According to rev-vdW-DF2, the reaction CCHCHCCHCC* → CHCHC* + CCHCC* on Ru(10-15) has a C-C distance in the transition state (breaking bond) of 2.02 Å, a magnitude of the transition state's imaginary frequency (rigid slab) of 480 cm-1, a net Bader charge on the adsorbate in the transition state of -1.71 e and a zero-point correction to the forward barrier of -0.08 eV. At the B2GP-PLYP-D3(BJ)//ωB97X-D3(BJ) level, gaseous c-Si5H10 (name: cyclopentasilane) (remark: not checked against measurements) shows an anion vertical detachment energy of 0.49 eV. At the r2SCAN+rVV10 level, one Cd adatom on a free-standing one-layer h-BN sheet with a single B vacancy whose 3 rim atoms are O in place of the host atoms (at the transition state for passing through) shows a deformation energy of the sheet of 6.97 eV. At the r2SCAN level, an O atom (bonded to 2 In and 1 Ga; 3.45 Å from the defect) at an O vacancy (charge +2; the missing O was bonded to 3 In; nearest metals In at 2.3 Å, In at 2.5 Å, In at 2.7 Å, Ga at 3.3 Å and Ga at 3.9 Å) in amorphous oxide with a metal composition of In:Ga:Zn = 1:2:1 (remark: not checked against measurements; a learned potential made the glass; without the cell's charged background, about 0.2 eV higher per unit of positive charge; with the core hole its sign may differ) shows an initial-state O 1s binding-energy shift (relative to its element's mean in the defect-free film) of 0.08 eV and an initial-state O 1s binding-energy shift (relative to the same atom without the defect) of 0.21 eV. According to HSE06, a S<sub>O</sub> center in c-In<sub>2</sub>O<sub>3</sub> (charge +1, spin 1/2, about C1 symmetry, nucleus: O with 4 In at 2.13 to 2.26 Å, 3.12 Å from the atom with the most spin) (remark: this charge is never the stable one) has a net p spin on the atom (in its PAW sphere) of 0.039 electrons. At the ωB97M-V//ωB97X-D3(BJ) level, the unimolecular decomposition of GeF<sub>2</sub>Br(g) to GeFBr(g) and F(g) (remark: not checked against measurements) shows a bond dissociation energy at 0 K of 3.06 eV. At the PBE0-D3(BJ)/SMD//B3LYP-D4 level, aqueous Si–Ge scission in a SiH<sub>2</sub>(GeH<sub>3</sub>)-GeH<sub>3</sub> cluster used to model SiGe (H2O as the attacking species, ethylenediamine as the promoter) (3 further explicit waters, etchant at 1 mol/L, associative path) (remark: this method missed its lab check) shows a Gibbs energy of the reactant complex relative to the separated reactants (25 °C) of 20.5 kJ/mol, a Gibbs energy of the first transition state relative to the separated reactants (Si-O forms, 25 °C) of 67.7 kJ/mol, a Gibbs energy of the first intermediate relative to the separated reactants (adduct, 25 °C) of 46.3 kJ/mol, a Gibbs energy of the second intermediate relative to the separated reactants (with the bond broken and a new group on the center, 25 °C) of 34.9 kJ/mol, a Gibbs energy of the third transition state relative to the separated reactants (H transfer, 25 °C) of 44.2 kJ/mol and a Gibbs energy of the product complex relative to the separated reactants (25 °C) of -21.3 kJ/mol. At the RPBE level, the Σ5 (210)[001] symmetric tilt grain boundary in fluorite NiSi2 (remark: not checked against measurements; a lower structure may exist; the cut leaves faces that lie above the crystal's plain ones) shows a work of separation of 1.66 J/m². At the r2SCAN + Landauer transport level, Cu at the Σ7 (321)[-111] symmetric tilt grain boundary in bcc Mo (substituting for Mo, 2.69 solute atoms per nm²) (remark: this method missed its lab check on pure metals' clean boundaries; may not be converged) shows a specific resistance added to the clean boundary's of 0.2 fΩ m², a specific resistance of 0.967 fΩ m², a mean electron reflection probability of 53.5 % and a Landauer conductance per area of 0.5533 ×10¹⁵ S/m². According to RPBE, an O vacancy near the interface of Si4O5N2 on Si(001) (0.3 Å into the amorphous Si4O5N2 from interface 1, total charge 0, reaction: Si-Si + HCl → Si-Cl + H-Si) (remark: one path at one site in one model; not checked against measurements) has a forward barrier of 1.93 eV, a reverse barrier of 1.45 eV and a reaction energy (final less initial state) of 0.48 eV. According to PBEsol on rescaled r2SCAN geometries (VASP), Al substituting for Ga at the (110) antiphase boundary in GaSb in F-43m, #216 (charge 0, relative to its site in the bulk) (remark: not checked against measurements) has a site energy (1.0 Å from the fault's middle, beside 1 Ga and 3 Sb) of 0.127 eV and a site energy (3.3 Å from the fault's middle, beside 4 Sb) of 0.003 eV. At the PBEsol (partly with r2SCAN force constants) + T-matrix and Boltzmann transport level, an Au<sub>C</sub> center in C in Fd-3m, #227 (neutral, 3 unpaired electrons, 1e20 defects/cm³) (remark: the same calculation in r2SCAN missed its lab check; leaves out scattering by the defect's spin or reorientation; from a small supercell, whose images affect the defect strongly) shows a mean phonon-defect scattering rate from the mass change alone (4 THz) of 39 ns⁻¹, a mean phonon-defect scattering rate from the mass change alone (6 THz) of 1500 ns⁻¹, a mean phonon-defect scattering rate from the mass change alone (8 THz) of 180 ns⁻¹, a mean phonon-defect scattering rate from the mass change alone (12 THz) of 69 ns⁻¹, a mean phonon-defect scattering rate from the mass change alone (16 THz) of 54 ns⁻¹ and a mean phonon-defect scattering rate from the mass change alone (24 THz) of 80 ns⁻¹. According to rev-vdW-DF2, the band of the scissor of NH2 bonded to Ga (mixed with the antisymmetric deformation of NH3 bonded to Ga; the highest in wavenumber of 4 such; one mode per cell) on (0001) surface of GaN with three quarters of the outermost gallium atoms bonded to NH<sub>2</sub> and the remainder to NH<sub>3</sub> (1.0 nm² cell) (remark: the slab has an unscreened polarization field) has a harmonic wavenumber of 1642 cm-1. According to r2SCAN+rVV10 with HSE06 band edges + a hydrogenic model with r2SCAN's band mass, a P<sub>S</sub> center in molybdenite (MoS<sub>2</sub>) in P6<sub>3</sub>/mmc, #194 (in the growth that favours it most, with chemical potentials relative to the elements of -0.28 eV for P and -0.91 eV for S) (remark: not checked against measurements) has a formation energy with Fermi level at valence band top (charge 0) of 1.31 eV. According to PBEsol, scandium-doped GaN, hexagonal BN-like polymorph with planarity enforced, 16.7% cation-site doping (clamped to the wurtzite phase's (0001) plane at -1% biaxial strain, one quasi-random Ga40Sc8N48 cell) (remark: not checked against measurements) has an energy relative to the wurtzite film of 480.7 meV per formula unit. According to scalar-relativistic CCSD(T), an isolated pair of neutral Re and Pt atoms (lowest electronic state found, classical scattering by the repulsive part of the potential, by centre-of-mass energy) (remark: not checked against measurements) has a momentum-transfer cross section (at 100 eV) of 5.33 Å² and a momentum-transfer cross section (at 300 eV) of 3.65 Å². According to PBEsol, the Σ = 3 (44-5)/(-2-27)[1-10] asymmetrical tilt boundary in CsCl-type RuAl (remark: not checked against measurements) has a work of separation of 4.85 J/m². According to B2GP-PLYP-D3(BJ)//ωB97X-D3(BJ), the gas-phase dissociation ZrCl3(acac) → ZrCl2(acac) + Cl (acac: acetylacetonato) (remark: not checked against measurements) has a bond dissociation energy at 0 K of 4.30 eV. At the LDA level, yttrium- and titanium-doped Pca2_1 HfO<sub>2</sub> with the two dopants on 6.25% and 3.12% of the cation sites respectively and 1.56% of the O sites vacant for charge compensation (stress-free, one quasi-random Hf29Y2TiO63 cell, uniform polarization reversal through the tetragonal structure) (remark: the same calculation in r2SCAN+rVV10 missed its lab check; the tetragonal structure is distorted; real films switch at far lower fields) shows an intrinsic coercive field from the path's steepest slope (forward) of 13.2 MV/cm and an intrinsic coercive field from the path's steepest slope (backward) of 18.7 MV/cm. At the PBE0-D3(BJ)/SMD//B3LYP-D4 level, the reaction of H<sub>2</sub>O<sub>2</sub> with Al(OH)<sub>2</sub>(SbH<sub>2</sub>)(H<sub>2</sub>O) in water to give H<sub>2</sub>O and Al(OH)<sub>2</sub>(OSbH<sub>2</sub>)(H<sub>2</sub>O) (undissociated molecules at 1 mol/L in pure water, no explicit solvent) (remark: checked against only a few measurements) shows a Gibbs energy of reaction at 25 °C of -410.6 kJ/mol. At the PBEsol + non-self-consistent spin-orbit coupling on rescaled r2SCAN geometries level, a free-standing 0.8 nm diameter [110] nanowire of RhAl in Pm-3m (16 atoms per repeat, as Al8Rh8) shows a density of states at the Fermi level of 0.390 states/(eV atom). According to r2SCAN+rVV10, a surface Al atom (bonded to 4 N, and to Al of the adsorbate; 1.1 Å below the adsorbate-free surface's top heavy atom) beside reacted AlCl3 (split into AlCl2 (on Al and N) and Cl (on Al)) on bare AlN (10-10) substrate (coverage 1.08 per nm²) (remark: other products may be lower) has a shortest bond length Al-N of 1.81 Å, a longest bond length Al-N of 1.91 Å and a bond length Al-Al (to the adsorbate) of 2.44 Å. According to RPBE, O2 adsorbed on bare Ti(0001) (coverage 0.84 per nm², reacted: split into 2 × O (on Ti), 1 O-O bond opened) (remark: the slab's magnetism is unchecked) has a shortest bond from adsorbate O to surface Ti of 1.94 Å. At the ωB97M-V/C-PCM//B3LYP-D4 level, the aqueous-phase reaction of F⁻ with SiH<sub>2</sub>(OH)-SiH<sub>3</sub> (Si cluster model) that breaks the Si-Si bond (3 further explicit waters, etchant at 1 mol/L, associative path) (remark: this method missed its lab check; the change with temperature is unreliable) shows a log10 of the Eyring rate per bond in s⁻¹ (80 °C, 1 mol/L of etchant) of 5.1.